Compound, Space group, Method, Result
KCsGeF6, #149, r2SCAN, mean Bader basin volume (Cs) 38.4 Å³; mean Bader basin volume (K) 19.9 Å³; mean Bader basin volume (Ge) 5.5 Å³; mean Bader basin volume (F) 16.8 Å³
Ni3CrP4, #6, r2SCAN, mean Bader basin volume (Cr) 9.1 Å³; mean Bader basin volume (Ni) 9.9 Å³; mean Bader basin volume (P) 14.7 Å³